When the reaction Si-H* + MoO2Cl2 → Si-MoO2Cl* + HCl (ligand exchange on a hydrogen-ended surface) on dimerized Si(100)-(2×1), θ(H) = 1 ML, one H on every dimer atom (1.18 nm² surface cell) is calculated with HSE06-D3(BJ)//r2SCAN+rVV10 (remark: not checked against measurements), the adsorption energy before reaction (negative if bound) is -0.64 eV, the reaction energy (from the separated reactants to the separated products) is 0.31 eV, the reaction energy (from the separated reactants to the adsorbed products, before desorption) is 0.07 eV and the desorption energy of the gaseous product is 0.24 eV.
We ran rev-vdW-DF2//r2SCAN+rVV10 on the etch step (*O)SiF3 + HCl(g) → *OH + SiClF3(g) (HCl breaking the last Si-O back bond; once the site has reacted with 2 HF) on hydroxylated low-cristobalite SiO$_{2}$(101) with 4.9 non-geminal silanols per nm² (1.63 nm² surface cell) (remark: not checked against measurements) and found that its adsorption energy before reaction (negative if bound) is -0.46 eV, its reaction energy (from the separated reactants to the separated products) is 0.36 eV, its reaction energy (from the separated reactants to the separated products, at the best site found) is 0.29 eV, its reaction energy (from the separated reactants to the adsorbed products, before desorption) is 0.11 eV and its desorption energy of the gaseous product is 0.26 eV.